formula; case; theory; remark; upper-bound log10 k(p→∞) at 200 °C, with k in s⁻¹; upper-bound log10 k(p→∞) at 300 °C, with k in s⁻¹; upper-bound log10 k(p→∞) at 400 °C, with k in s⁻¹
the gas-phase reaction TaCpCl4 → TaCl4 + Cp; -; a collision-limit estimate on ωB97M(2)//PBE0-D3(BJ); not checked against measurements; -12.9; -7.2; -3.2
gas-phase reaction [Cu(iPr-amd)]2 → 2 Cu(iPr-amd); iPr-amd: N,N'-diisopropylacetamidinato; a collision-limit estimate on ωB97M-V//PBE0-D3(BJ); "not checked against measurements; the functionals disagree widely"; -21.8; -14.2; -8.9
gas-phase reaction AuMe3(CNMe) → AuMe3 + CNMe; CNMe: methyl isocyanide; a collision-limit estimate on CCSD(T)//PBE0-D3(BJ); not checked against measurements; 3.4; 6.0; 7.8
gas-phase reaction Ti(iBu)(OMe)3 → Ti(OMe)3 + iBu; -; a collision-limit estimate on r2SCAN-D4//PBE0-D3(BJ); not checked against measurements; -4.0; 0.4; 3.5
gas-phase reaction CuCp(PMe3) → CuCp + PMe3; -; a collision-limit estimate on ωB97M(2)//PBE0-D3(BJ); not checked against measurements; -9.4; -4.6; -1.3